Calculated properties

- monoclinic AlMo3N5 (space group P2/c, No. 13): r2SCAN meta-GGA net spin moment 0.00 μ_B/atom
- NaBaMnTaO6 (space group F-43m), (211) surface: r2SCAN meta-GGA surface energy per unit area 1.14 J/m^2
- triclinic Ca3Fe4V6O24 (space group P-1, No. 2): r2SCAN+U V/N 13.4 Å3/atom
- Ba5Mo3Tc2O15 (space group R-3m): r2SCAN meta-GGA E_f -2.56 eV atom⁻¹
- trigonal Na2HfF6 (space group P-31m, No. 162): HSE06 hybrid DFT theoretical bandgap energy 9.74 eV
- orthorhombic La2HfO5 (space group Cmc21, No. 36): r2SCAN meta-GGA theoretical bandgap energy 3.93 eV
- monoclinic LiFeRh4Ga6 (space group C2/m, No. 12): r2SCAN meta-GGA V/N 13.4 Å3/atom
- monoclinic AlTiSe3 (space group P21/m, No. 11): r2SCAN+rVV10 (remark: the magnetic order is undecided) largest local moment 0.81 μB, magnetisation μ_0M 0.10 T, absolute value of the spin polarization at E_F 100 %, energy advantage of parallel spin alignment over the best alternative arrangement 0.0 meV per magnetic atom
- monoclinic AgAuRu2Se5 (space group Pc, No. 7): r2SCAN+rVV10 volumetric mass density 8.77 g/cc, energy relative to the most stable decomposition products 61 meV/atom, cohesive energy 4.11 eV atom⁻¹, DOS at E_F 0.06 per eV per atom
- KAl2SbO6 (space group I4/mmm): r2SCAN meta-GGA net spin moment 0.00 μ_B/atom
- tetragonal Lu2TiO5 (space group I-4, No. 82): r2SCAN+U net spin moment 0.00 μ_B/atom
- rhombohedral Cs4BaI6 (space group R-3c, No. 167): SCAN net spin moment 0.00 μ_B/atom
- Zn2SiO4-III (space group Pnma, No. 62): HSE06 hybrid DFT theoretical bandgap energy 4.66 eV [lab value: Zn2SiO4 (willemite, R-3): band gap = 5.4 eV]
- beta-Bi2O3: r2SCAN meta-GGA volumetric mass density 8.91 g/cc, energy relative to the most stable decomposition products 8 meV/atom, cohesive energy 3.89 eV atom⁻¹ [lab value: density = 9.17 g/cm³ (β, metastable phase); Bi2O3 (P21/c): cohesive energy = 3.61 eV per atom (heats of formation)]
- orthorhombic As2O3 (space group Pna21, No. 33): evGW0 from r2SCAN lowest direct quasiparticle bandgap at the evGW₀ level 6.66 eV [lab value: As2O3 (monoclinic, P21/c): band gap = 4.0 eV]
- rhombohedral V11As12 (space group R-3, No. 148), double counting: fixed, kelvin: 600: PBEsol+DMFT at 600 K with a fixed double counting, paramagnetic PM-state E_gap (DMFT) 0.0 eV, m*/m_band (DMFT) 2.20, γ_DMFT per f.u. 136.7 mJ/(mol K²), largest long-lived local moment of the paramagnet along a single axis from dynamical mean-field theory 1.20 μB, highest DMFT-calculated instantaneous local moment along the quantization axis 2.16 μB